Task: estimate the DFT (r2SCAN) result for Ti3Mn8Al (No. 156).
Answer: unit cell dimension a 4.678 angstrom and unit-cell parameter c 7.724 angstrom

Task: estimate the GAM result for the Re(Mg) defect in cubic Mg2Ge (1 in 16) (remark: doubtful: the moment doesn't fit the electron count, so bands are partly filled on this k-mesh).
Answer: net spin magnetic moment per cell 1.445 μB and largest single-site spin moment (m_max) 0.663 μB

Q: What does DFT (r2SCAN) give for the Al(Ge) defect in Mg2Rh5B2Ge (No. 127) (1 in 4)?
A: The unit cell dimension a is 9.329 angstrom, the unit-cell parameter c is 2.907 angstrom, the average distance from the impurity site to the 8 nearest atoms is 2.567 angstrom and the change in cell volume per atom is -0.096 %.

Q: What does hybrid DFT (HSE06) give for the Va(Ti)^0 defect (site 1 of 5) in Ti12InSn3 (No. 47) (32-atom cell)?
A: The average DOS within approximately ±0.4 eV of the Fermi level is 1.005 states/eV per atom.